Calculated properties

Task: estimate the r²SCAN result for Be₃MgO₄ (P-43m).
Answer: theoretical electronic band gap 6.51 eV

Q: What does r²SCAN give for BeCaMgN₂ (P2₁/c)?
A: The atomic volume is 11.8 Å^3/atom.

Task: estimate the r2SCAN+rVV10 result for hexachlorobenzene (P-1).
Answer: atomic volume 18.0 Å^3/atom

Q: What does derived from the RPA on formation and cohesion (on PBEsol's orbitals) give for BLi₉N₄ (P2/m)?
A: The RPA-calculated energy of formation per atom of nitrogen is -2.09 eV.